Computed values

Within r2SCAN, orthorhombic WTiSi2 (Pmn2_1) ((010) biaxial strain, ε = -3.6%) is found to have a longest center-to-vertex distance in the W coordination polyhedron of 2.562 angstrom and an out-of-plane strain normal to (010) of 3.941 %.

W4IrPt3 (Fmm2) was studied in r2SCAN, where its longest center-to-vertex distance in the W coordination polyhedron equals 2.843 angstrom.

Within r2SCAN, β-WB (Cmcm) (+1.2% biaxial strain in the (001) plane) is found to have a longest center-to-vertex distance in the W coordination polyhedron of 2.519 angstrom and an out-of-plane strain normal to (001) of -1.015 %.

Within r2SCAN, orthorhombic WRu2Pt (Amm2) ((001) biaxial strain, ε = -2%) is found to have a longest center-to-vertex distance in the W coordination polyhedron of 2.962 angstrom and an out-of-plane strain normal to (001) of 2.018 %.

orthorhombic Ta3Ti2W3 (Immm) (uniaxial [001] strain of +1.6%) was studied in r2SCAN, where its longest center-to-vertex distance in the W coordination polyhedron equals 2.833 angstrom and its strain averaged over the two transverse directions equals -0.485 %.

monoclinic W2S3Se (Cm) ((100) biaxial strain, ε = +1.2%) was studied in r²SCAN+D3(BJ), where its longest center-to-vertex distance in the W coordination polyhedron equals 2.537 angstrom and its out-of-plane strain normal to (100) equals -0.635 %.

W3Mo2 (Fmmm) (-1.5% uniaxial strain along [001]) was studied in r2SCAN, where its longest center-to-vertex distance in the W coordination polyhedron equals 2.760 angstrom and its strain averaged over the two transverse directions equals 0.464 %.

Within r2SCAN, monoclinic V2W2Mo3 (C2/m) ((001) biaxial strain, ε = -1.5%) is found to have a longest center-to-vertex distance in the W coordination polyhedron of 2.746 angstrom and an out-of-plane strain normal to (001) of 1.347 %.

orthorhombic YWO4 (Cmmm) was studied in r2SCAN, where its longest center-to-vertex distance in the W coordination polyhedron equals 2.050 angstrom.

Within r2SCAN, orthorhombic W3Mo4 (Fmm2) (uniaxial [001] strain of -0.8%) is found to have a longest center-to-vertex distance in the W coordination polyhedron of 2.748 angstrom and a strain averaged over the two transverse directions of 0.247 %.

monoclinic Ta2NbW8 (C2/m) (under 6 GPa) was studied in r2SCAN, where its longest center-to-vertex distance in the W coordination polyhedron equals 2.776 angstrom and its ΔV/V equals -2.002 %.

Within r2SCAN, Nb11W (Immm) (-0.75% uniaxial strain along [010]) is found to have a longest center-to-vertex distance in the W coordination polyhedron of 2.837 angstrom and a strain averaged over the two transverse directions of 0.334 %.

Within r2SCAN, monoclinic Cr3WB4 (Pc) ((001) biaxial strain, ε = +1.2%) is found to have a longest center-to-vertex distance in the W coordination polyhedron of 2.327 angstrom and an out-of-plane strain normal to (001) of -0.695 %.

Within r2SCAN, orthorhombic Ta3W13 (Amm2) (uniaxial [010] strain of -1%) is found to have a longest center-to-vertex distance in the W coordination polyhedron of 2.797 angstrom and a strain averaged over the two transverse directions of 0.318 %.

TaWCo6 (Pmm2) (-2% biaxial strain in the (001) plane) was studied in PBEsol, where its longest center-to-vertex distance in the W coordination polyhedron equals 2.568 angstrom and its out-of-plane strain normal to (001) equals 1.819 %.

TaWIr3Co3 (Amm2) (at 10 GPa) was studied in r2SCAN, where its longest center-to-vertex distance in the W coordination polyhedron equals 2.736 angstrom and its ΔV/V equals -3.117 %.

monoclinic YWAs3 (P2_1/m) ((001) biaxial strain, ε = -1.5%) was studied in r2SCAN, where its longest center-to-vertex distance in the W coordination polyhedron equals 2.627 angstrom and its out-of-plane strain normal to (001) equals 1.134 %.

monoclinic TaW7 (C2/m) (uniaxial [100] strain of +0.8%) was studied in r2SCAN, where its longest center-to-vertex distance in the W coordination polyhedron equals 2.783 angstrom and its strain averaged over the two transverse directions equals -0.237 %.

Within r2SCAN, monoclinic MoWSb3 (Cm) (under 2 GPa) is found to have a longest center-to-vertex distance in the W coordination polyhedron of 2.920 angstrom and a ΔV/V of -1.685 %.